Simulation summary

According to r2SCAN+D3(BJ), I_Se (site 1 of 4) in Pt3TeSSe4 (space group Cm) (1 in 12) has a near-Fermi-level density of states (DOS, window half-width ≈ 0.4 eV) of 0.277 states/eV per atom.

At the r2SCAN meta-GGA level, a neutral H interstitial in rutile HfO2 (space group P42/mnm) (24-atom cell) shows a calculated maximum bandgap in the neighbourhood of the Fermi energy of 4.676 eV and a calculated ε(lowest unoccupied) − ε(highest occupied) of 0.000 eV. In the lab, undoped HfO2 (phase not stated) shows a band gap of 5.5 eV.

According to DFT (PBE), a (0 0 1) slab of IrNbGe (space group Pnma, orthorhombic) (7.5 Å slab) has an E<sub>surf</sub> of 2.20 J/m2.

At the DFT-LDA level, a (010) thin film of FeCo (parent-cubic {110} orientation, with a thickness of about 12 Å) shows a near-Fermi-level density of states (DOS, window half-width ≈ 0.2 eV) of 1.086 states/eV per atom, a spin polarisation of the electronic states near the Fermi level of -61.65 % and a maximum atom-resolved spin moment of 2.735 μ_B.

At the MACE-MPA-0 (machine-learned potential) level, In<sub>2</sub>B<sub>2</sub>AsP<sub>3</sub> (space group Fmm2, orthorhombic) (remark: doubtful: it relaxed to a cell whose proportions differ from the given one's by over 8%) shows a formation energy from the elements of 0.05 eV per atom.

At the DFT (PBEsol) level, GaAl<sub>2</sub>F<sub>9</sub> (space group P-3m1, trigonal) shows a direction-averaged optical dielectric constant of 1.982, a mean long-wavelength refractive index of 1.408 and a n<sub>e</sub> − n<sub>o</sub> of 0.000.

At the r2SCAN meta-GGA level, Zn<sub>3</sub>Hg<sub>2</sub>Te<sub>2</sub>SSe<sub>2</sub> (space group Cm, monoclinic) (remark: doubtful: it includes the strain energy of another functional's geometry) shows a Hg<sub>2</sub>Zn<sub>3</sub>S<sub>3</sub>Se<sub>2</sub>–Hg<sub>2</sub>Zn<sub>3</sub>Te<sub>3</sub>Se<sub>2</sub> mixing energy (R3m endmembers as reference) of 16.54 meV per atom.

According to PBE+D3(BJ), a sheet of BiSbTe3 (space group R3m) (2 layers) (remark: doubtful) has an EA of 4.31 eV.